Crystal & Space group & System & Theory & Remark & Result \\
\hline
amorphous In-Zn-O with In:Zn = 1:2 & - & In atom (neighbours O at 2.03, 2.15, 2.23 and 2.23 Å; H at 1.79 Å; nearest metal Zn at 2.87 Å; 1.79 Å from the defect) at an O vacancy holding one H (charge -1; as H on metal; the missing O was bonded to 4 In; nearest metals In at 1.9 Å, In at 2.2 Å, In at 2.3 Å, In at 2.7 Å and Zn at 2.9 Å) & LAK on r2SCAN geometries & such values missed their lab check, which had only other elements; a learned potential made the glass; it may ionize in a larger cell; metals trap two of the electrons, and in HSE06 such forms are almost never as stable as charge +1 & ¹¹⁵In quadrupole coupling C_Q (eQV_zz/h) -320 MHz; quadrupolar asymmetry 0.73 \\
cubic Al$_2$Lu & Fd$\bar{3}$m & Al interstitial & PBEsol + transition-state theory with r2SCAN vibrations & the same calculation in r2SCAN missed its lab check on diffusion in compounds & log10(D$_{defect}$ / cm² s⁻¹) at 300 °C -4.2 \\
substitutional Se at the Σ5(310)[001] symmetric tilt grain boundary in fcc Cu & - & one Se atom per 0.20 nm² of boundary, pulled along its normal at 0 K with the lateral lattice held, 40-site bicrystal 3.6 Å across at its narrowest with boundaries 12 Å apart, strain counted from the clean bicrystal's length, tension positive & r²SCAN & not fully relaxed & normal stress under 13.5% tensile strain 7.9 GPa; normal stress under 15% tensile strain 7.3 GPa \\
β1-NiZn & - & - & GGA-PBEsol & not checked against measurements & ρλ along the a axis at constant λ 13.0 ×10⁻¹⁶ Ω m²; ρ₀λ product along c (constant mean free path approximation) 6.27 ×10⁻¹⁶ Ω m²; directionally averaged resistivity–mean free path product, constant-λ approximation 9.59 ×10⁻¹⁶ Ω m² \\